Calculated properties

Formula  Symmetry  System  Theory  Remark  Result  experimental value
diiron trioxide  Imma, #74  transition: Curie  HSE06 fit to orders, Monte Carlo  -  T_C (HSE06, energy mapping) 779 K  Fe2O3 (γ, Fd-3m): Curie temperature 848 K (bulk)
Au2(O2)F6  C2221  -  r²SCAN+rVV10  the magnetic order is undecided  net spin moment 0.0 Bohr magnetons per atom  -